* m-hafnium oxide, Co at an interstitial site, spin state with total moment 1 μB for defect charge +2 and 2 μB for defect charge +1: hybrid DFT (HSE06) (remark: a lower electronic state was found; such barriers missed their lab check, and real ones can be far lower) classical capture barrier from the configuration-coordinate curves (electron capture at charge +2) 0.39 eV, Marcus capture barrier (electron capture at charge +2) 0.34 eV